Simulation summary

crystal & space group & system & method & electron affinity [eV] \\
\hline
Cd₃Mg₂Se₂Te₃ (1 0 0) & I-4m2 & 8.9-Å-thick slab & PBEsol & 4.02 \\